| compound | symmetry | case | theory | remark | result | expt. |
|---|---|---|---|---|---|---|
| sinoite (disilicon dinitride oxide) | - | O-site Cl, 1/6 substitution | revPBE | - | net spin moment of the cell 1 μB; largest spin moment on one atom 0.260 μB | - |
| CaCu5-type YNi5 | - | - | rSCAN | - | net moment 0.29 μB per atom | - |
| ordered Cd0.8Hg0.2S | I-4m2, no. 119 | (100)-oriented surface, slab thickness = 6.3 Å | DFT-PBE | - | ionization potential 5.78 eV | - |
| ordered Ba0.5Sr0.5TiO3 | I4mm, no. 107 | - | DFT-PBE | - | mean electronic relative permittivity 5.939; long-wavelength refractive index (mean over directions) 2.437 | Ba0.5Sr0.5TiO3 (alloy, Pm-3m): electronic permittivity = 5.48 (298 K, square of refractive index, film deposited at 50% OMR, refractive index squared), refractive index = 2.45 (film, at 470 nm, 298 K) |
| ordered Tl3Si0.5Ge0.5F7 | Cmmm, no. 65 | - | DFT (LDA) | doubtful: it includes the strain energy of another functional's geometry | energy of formation -2.40 eV per atom | - |
| Ga7P4As3 | R3 | neutral Ga vacancy (site 3 of 3), 42-atom cell, from the pure elements | DFT (LDA) | doubtful: it includes the strain energy of another functional's geometry | defect formation energy 4.24 eV | - |
| TaW2MoSe8 | Pmm2, no. 25 | neutral Se monovacancy (site 3 of 4), simulation box of 24 atoms | r2SCAN+rVV10 | - | density of states within about 0.4 eV of the Fermi level 0.153 states/eV per atom | - |
| ScInSi2O7 | C2 | Zn substituting for In, 1 in 4 | PET-OMat-S+D3(BJ) (machine-learned potential) | - | substitution energy 1.80 eV | - |
| ordered ScAl0.5Ga0.5O3 | R3, no. 146 | - | DFT (LDA) | - | calculated band gap 4.20 eV | - |
| Si3C5 | Cm, no. 8 | nanosheet, 2 monolayers | rev-vdW-DF2 | doubtful | electron affinity 4.40 eV | - |
| TaSiC2 | P3m1, no. 156 | neutral Si monovacancy, simulation box of 36 atoms | DFT-r2SCAN | - | density of states within about 0.4 eV of the Fermi level 0.313 states/eV per atom | - |
| ordered Mo0.75W0.25SSe | R3m, no. 160 | Se-site Sb (next to 3 Mo), 1/8 substitution | r2SCAN+D3(BJ) | - | lattice constant a 6.519 Å; lattice constant c 18.70 Å; mean distance from the doped site to its 3 nearest neighbours 2.736 Å; change in volume per atom 0.246 % | - |